r2SCAN meta-GGA run on K4Ba4Bi4HfSn3O24 (Fmmm) finished: V/N = 14 Å³ per atom
HSE06, as a correction to r2SCAN+rVV10 run on Mo1 O8 Ta2 (100) surface (Cmcm) (remark: a learned potential puts a cut that couldn't be used 0.07 J/m² lower; the crystal distorts in a learned potential) finished: ionisation potential at the HSE06 level = 8.03 eV, EA (HSE06, most stable surface) = 5.53 eV
r2SCAN, against HSE06's band edges run on Ba1 F1 I2 In1 (P4/nmm), H in an interstitial position (H_i) finished: donor energy level below the bottom of the conduction band = 1.75 eV, EA − EV = 1.09 eV, ionization energy of the deepest defect level, measured from the nearer band edge = 1.09 eV, formation energy of H_i⁺ at the VBM = 0.62 eV
r2SCAN meta-GGA run on Co1 Ga2 Rh1 (P4/mmm) finished: calculated density = 9.88 g/cm3, decomposition energy (negative if stable) = 7 meV/atom, cohesive energy per atom = 4.41 eV per atom, total density of states (TDOS) at EF = 0.34 per eV per atom
HSE06 hybrid DFT run on Ba1 O4 Si1 Sr1 (Pnma) finished: net magnetization = 0.0 μ_B/atom
r2SCAN+U run on O6 Te1 W1 (P2/c) finished: theoretical direct band gap = 1.99 eV
r2SCAN meta-GGA run on Pd1 Sn1 U1 (F-43m) finished: calculated density = 10.29 g/cm3, decomposition energy (negative if stable) = 34 meV/atom, cohesive energy per atom = 4.79 eV per atom, total density of states (TDOS) at EF = 1.39 per eV per atom
r2SCAN meta-GGA run on tungsten(VI) oxide (WO3) (Cc) finished: electron hopping activation energy Ea = 0.14 eV
r2SCAN meta-GGA run on Bi4 Pb3 Pd3 (Cmcm) finished: net magnetization = 0.0 μ_B/atom
r2SCAN meta-GGA run on Cs1 O2 Sc1 (0001) surface (P63/mmc) (remark: may be polar) finished: specific surface energy = 2.0 J m-2
r2SCAN meta-GGA run on B6 Co20 Mn3 (Fm-3m) finished: E_f = -0.1 eV per atom
r2SCAN+U+rVV10 run on La10Cu7O22 (Cmmm) finished: net magnetization = 0.0 μ_B/atom
r2SCAN meta-GGA run on Al1 Ca1 Ge1 O6 Y1 (Ibca) finished: calculated density = 4.50 g/cm3, decomposition energy (negative if stable) = 45 meV/atom, cohesive energy per atom = 6.14 eV per atom
r2SCAN+rVV10 run on high-temperature hexagonal barium aluminate (10-12) surface finished: specific surface energy = 1.6 J m-2
the study of a defect (r2SCAN, against HSE06's band edges, with one trapped carrier's self-interaction removed) run on ZnGa6Ge2S14 (C2), interstitial H finished: mid-gap defect formation energy in the most favourable chemical-potential limit = 0.87 eV
r2SCAN meta-GGA run on Bi8O13 (P1) finished: V/N = 17 Å³ per atom
r2SCAN+rVV10 run on Br12 Ge3 Sc2 (P31m), non-spin-polarized finished: theoretical band gap = 2.3 eV
r2SCAN+U run on Co8 O32 Os1 S7 (Pm) finished: V/N = 11 Å³ per atom
r2SCAN+rVV10 run on Ni2Mn2Th5N9 (Immm), (017) surface finished: specific surface energy = 2.1 J m-2
r2SCAN+rVV10 run on Hg3 Mg8 Re1 Te12 (P1) finished: V/N = 34 Å³ per atom
r2SCAN meta-GGA run on Ba1 Pd1 (P63/mmc), H in an interstitial position (H_i) (remark: in a cell of 24 atoms) finished: H binding energy (one added atom) = 0.45 eV, lattice volume expansion due to a single hydrogen interstitial = -28.7 Å3
r2SCAN meta-GGA run on Y11PaTa3MoO28 (P2) finished: E_f = -3.6 eV per atom
r2SCAN meta-GGA run on N3 Sc2 Ta1 (101) surface (Pnma) finished: E_vac − EF = 1.8 eV
r2SCAN+rVV10 run on Au1 Pt7 Sb16 (P-1) finished: E_f = -0.5 eV per atom